Task: estimate the r²SCAN result for the orthorhombic Hf₂Zn₂Ga(110) surface (No. 65) (12.0 Å thick film).
Answer: surface energy 2.16 J/m²

Task: estimate the GGA-PBEsol result for the tetragonal YTiIr₂Al(100) surface (No. 119) (6.0 Å thick film).
Answer: surface energy 1.77 J/m²

Task: estimate the r²SCAN+SOC result for the (11-20) surface of SrAuAs (P-6m2) (4.4 Å film) (remark: doubtful: it includes the strain energy of another functional's geometry).
Answer: surface energy 0.84 J/m²

Task: estimate the r²SCAN result for the (100) surface of Fe2Pd6Ag (C2/m) (8.1 Å film).
Answer: surface energy 1.75 J/m²

Q: What does r²SCAN give for the (11-20) surface of PdAl4Si (R-3m) (4.2 Å film)?
A: The surface energy is 1.15 J/m².

Q: What does GGA-PBEsol give for the (110) surface of RhPdZnAl (P4mm) (10.7 Å film)?
A: The surface energy is 1.73 J/m².

Task: estimate the EAM (force field) result for the (010) surface of ZrAgAl (Cmcm) (8.0 Å film).
Answer: surface energy 1.11 J/m²

Task: estimate the MACE-MPA-0 (machine-learned potential) result for the monoclinic Ba₂MgO₃(001) surface (No. 15) (18.7 Å thick film).
Answer: surface energy 0.67 J/m²

Task: estimate the LDA result for the orthorhombic TiPt₂(010) surface (No. 71) (5.7 Å thick film) (remark: doubtful: it includes the strain energy of another functional's geometry).
Answer: surface energy 3.14 J/m²

Q: What does HSE give for the tetragonal Ti₂NbCN₂(100) surface (No. 107) (6.1 Å thick film) (remark: doubtful: it includes the strain energy of another functional's geometry)?
A: The surface energy is 3.07 J/m².

Task: estimate the GGA-PBEsol result for the rhombohedral YGa₃(0001) surface (No. 166) (9.2 Å thick film).
Answer: surface energy 1.17 J/m²

Task: estimate the r²SCAN+SOC result for the (100) surface of TaMo6 (I4/mmm) (4.7 Å film) (remark: doubtful: it includes the strain energy of another functional's geometry).
Answer: surface energy 3.56 J/m²

Task: estimate the HISS result for the hexagonal calcium nitride chloride(112̄0) surface (No. 194) (5.4 Å thick film) (remark: doubtful: it includes the strain energy of another functional's geometry).
Answer: surface energy 1.06 J/m²

Task: estimate the r²SCAN result for the monoclinic HfMoSb₄(010) surface (No. 8) (9.0 Å thick film).
Answer: surface energy 1.23 J/m²

Q: What does GGA-PBEsol give for the orthorhombic Pd₃Ag₂Sn(010) surface (No. 65) (18.4 Å thick film)?
A: The surface energy is 1.39 J/m².

Task: estimate the r²SCAN result for the hexagonal TiIrGe(112̄0) surface (No. 187) (8.5 Å thick film).
Answer: surface energy 2.11 J/m²

Task: estimate the GGA-PBEsol result for the orthorhombic TiSnS₂Se₂(110) surface (No. 44) (5.1 Å thick film).
Answer: surface energy 0.31 J/m²

Task: estimate the r²SCAN result for the orthorhombic VCr₃(001) surface (No. 63) (8.1 Å thick film).
Answer: surface energy 3.43 J/m²

Q: What does r²SCAN+SOC give for the orthorhombic Ru₃GaAl₂(010) surface (No. 65) (19.0 Å thick film)?
A: The surface energy is 2.52 J/m².

Task: estimate the r²SCAN+SOC result for the ThCr2Si2-type NpFe₂Ge₂(100) surface (4.0 Å thick film) (remark: doubtful: it includes the strain energy of another functional's geometry).
Answer: surface energy 1.40 J/m²

Task: estimate the r²SCAN+SOC result for the hexagonal YbPt₂B(112̄0) surface (No. 180) (6.2 Å thick film) (remark: doubtful: it includes the strain energy of another functional's geometry).
Answer: surface energy 1.81 J/m²

Task: estimate the GGA-PBEsol result for the tetragonal ScZr₂Zn₃(101) surface (No. 123) (12.4 Å thick film).
Answer: surface energy 1.89 J/m²

Task: estimate the HISS result for the monoclinic ordered AlP₀.₆As₀.₄(100) surface (No. 5) (13.2 Å thick film) (remark: doubtful: it includes the strain energy of another functional's geometry).
Answer: surface energy 1.73 J/m²

Task: estimate the r²SCAN+SOC result for the (001) surface of Pd8AuZn2 (C2/m) (17.8 Å film) (remark: doubtful: it includes the strain energy of another functional's geometry).
Answer: surface energy 1.73 J/m²